{"compound": "WPd2", "space_group": "Immm", "method": "r2SCAN+D3(BJ)", "volume [Å³/atom]": 14.6}
{"compound": "Nb2Ta", "space_group": "C2/m, monoclinic", "system": "+1.5% uniaxial deformation along [100]", "method": "DFT-PBEsol", "remark": "doubtful: it relaxed to a cell whose proportions differ from the given one's by over 8%", "volume [Å³/atom]": 17.6}
{"compound": "Bi2OS2", "space_group": "Ibam, orthorhombic", "method": "SevenNet-0 (machine-learned potential)", "volume [Å³/atom]": 22.3}
{"compound": "LiYRhAs", "space_group": "F-43m, cubic", "method": "vdW-DF", "volume [Å³/atom]": 17.6}